{"formula": "AgNiP", "sg": "F-43m", "case": "on the lattice of CuNiP", "xc": "PBEsol+DMFT", "largest local d moment surviving at long times in the paramagnet [μ_B]": 0.061, "largest instantaneous d-shell moment m_inst [μ_B]": 0.965, "effective mass enhancement": 1.196}
{"formula": "ScFeO3", "sg": "Amm2", "xc": "PBEsol+DMFT", "remark": "not the ground state", "largest local d moment surviving at long times in the paramagnet [μ_B]": 4.672, "largest instantaneous d-shell moment m_inst [μ_B]": 4.702}
{"formula": "C1 N1 Nb2", "sg": "Pmma", "xc": "PBEsol+DMFT", "largest local d moment surviving at long times in the paramagnet [μ_B]": 0.101, "largest instantaneous d-shell moment m_inst [μ_B]": 1.639, "effective mass enhancement": 1.075}
{"formula": "Mo1 S1 Te1", "sg": "R3m", "case": "biaxially strained by +2% in the (0001) plane", "xc": "PBEsol+DMFT", "largest local d moment surviving at long times in the paramagnet [μ_B]": 0.065, "largest instantaneous d-shell moment m_inst [μ_B]": 1.776}
{"formula": "CaCuO2", "sg": "P4/mmm", "case": "+1% biaxial strain in the (100) plane", "xc": "PBEsol+DMFT", "largest local d moment surviving at long times in the paramagnet [μ_B]": 0.245, "largest instantaneous d-shell moment m_inst [μ_B]": 0.794, "effective mass enhancement": 2.124}
{"formula": "Li2 Na1 Rh3 Sn3 Zr3", "sg": "Imm2", "xc": "PBEsol+DMFT", "largest local d moment surviving at long times in the paramagnet [μ_B]": 0.044, "largest instantaneous d-shell moment m_inst [μ_B]": 1.188}
{"formula": "TaV₂ Laves phase", "sg": "Fd-3m", "xc": "PBEsol+DMFT", "largest local d moment surviving at long times in the paramagnet [μ_B]": 0.215, "largest instantaneous d-shell moment m_inst [μ_B]": 1.868, "effective mass enhancement": 1.165}
{"formula": "Ni1 Pt1", "sg": "R-3m", "case": "in the RuPt lattice", "xc": "PBEsol+DMFT", "largest local d moment surviving at long times in the paramagnet [μ_B]": 0.602, "largest instantaneous d-shell moment m_inst [μ_B]": 1.078, "effective mass enhancement": 2.448}
{"formula": "KNa3TiS4", "sg": "P-43m", "xc": "PBEsol+DMFT", "largest local d moment surviving at long times in the paramagnet [μ_B]": 0.000, "largest instantaneous d-shell moment m_inst [μ_B]": 1.483}
{"formula": "Ga1 Mn1 Si1", "sg": "P4/nmm", "xc": "PBEsol+DMFT", "largest local d moment surviving at long times in the paramagnet [μ_B]": 0.060, "largest instantaneous d-shell moment m_inst [μ_B]": 1.785}
{"formula": "Ir8 Mn1 Ti1", "sg": "P4/m", "xc": "PBEsol+DMFT", "largest local d moment surviving at long times in the paramagnet [μ_B]": 2.990, "largest instantaneous d-shell moment m_inst [μ_B]": 3.306}
{"formula": "HfNb3P2", "sg": "I4mm", "xc": "PBEsol+DMFT", "largest local d moment surviving at long times in the paramagnet [μ_B]": 0.115, "largest instantaneous d-shell moment m_inst [μ_B]": 1.728, "effective mass enhancement": 1.079}
{"formula": "Co2 Si1 Zn2", "sg": "P-3m1", "case": "in the Co₂Al₂Si lattice", "xc": "PBEsol+DMFT", "largest local d moment surviving at long times in the paramagnet [μ_B]": 0.134, "largest instantaneous d-shell moment m_inst [μ_B]": 1.328, "effective mass enhancement": 1.313}
{"formula": "Ga1 Mn1 Sn1", "sg": "I4mm", "xc": "PBEsol+DMFT", "largest local d moment surviving at long times in the paramagnet [μ_B]": 3.078, "largest instantaneous d-shell moment m_inst [μ_B]": 3.331}
{"formula": "A15 trichromium silicide", "xc": "PBEsol+DMFT", "largest local d moment surviving at long times in the paramagnet [μ_B]": 0.098, "largest instantaneous d-shell moment m_inst [μ_B]": 1.919, "effective mass enhancement": 1.240}
{"formula": "Cs2 F5 Mo1", "sg": "P4/mmm", "xc": "PBEsol+DMFT", "remark": "not the ground state", "largest local d moment surviving at long times in the paramagnet [μ_B]": 2.853, "largest instantaneous d-shell moment m_inst [μ_B]": 2.949}